Calculated properties

CrCo5 (P-62m), on the lattice of CrIr5 / DFT-PBEsol (remark: doubtful; without LO-TO splitting) / maximum zone-center phonon frequency (no LO-TO splitting): 169 cm^-1
Zr3HfO8 (I-42m) / DFT-r2SCAN (remark: without LO-TO splitting) / maximum zone-center phonon frequency (no LO-TO splitting): 709 cm^-1
Sr2ScRuO6 (Fm-3m), on the lattice of Ba2ScRuO6 / DFT-r2SCAN (remark: without LO-TO splitting) / maximum zone-center phonon frequency (no LO-TO splitting): 763 cm^-1
In4TeSe2S (Cm), (100) plane strained biaxially by -4.5%, remaining dimensions unchanged / rVV10 (remark: without LO-TO splitting) / maximum zone-center phonon frequency (no LO-TO splitting): 273 cm^-1
SnGe3 (R-3m) / DFT-PBEsol (remark: without LO-TO splitting) / maximum zone-center phonon frequency (no LO-TO splitting): 269 cm^-1
full-Heusler TiRu2Ga / DFT (LDA) (remark: without LO-TO splitting) / maximum zone-center phonon frequency (no LO-TO splitting): 225 cm^-1
Sc3In2AgSe8 (R3m) / MACE-MPA-0 (machine-learned potential) (remark: without LO-TO splitting) / maximum zone-center phonon frequency (no LO-TO splitting): 256 cm^-1
WTiC2 (P31m) / DFT-PBEsol (remark: without LO-TO splitting) / maximum zone-center phonon frequency (no LO-TO splitting): 816 cm^-1
InAl5As3Bi3 (P3m1) / PET-OMAD-S (machine-learned potential) (remark: without LO-TO splitting) / maximum zone-center phonon frequency (no LO-TO splitting): 341 cm^-1
Be3Zn2Se5 (R3m), same cell size and shape as Be3Zn2S5 / DFT-PBEsol (remark: without LO-TO splitting) / maximum zone-center phonon frequency (no LO-TO splitting): 656 cm^-1
Ga2AsSb (P3m1), at 6 GPa / DFT-PBEsol (remark: without LO-TO splitting) / maximum zone-center phonon frequency (no LO-TO splitting): 280 cm^-1
Cu4Zn2Si2Se5S3 (P1), shear strain of +2.25% between the [001] and [100] directions / DFT-r2SCAN (remark: without LO-TO splitting) / maximum zone-center phonon frequency (no LO-TO splitting): 480 cm^-1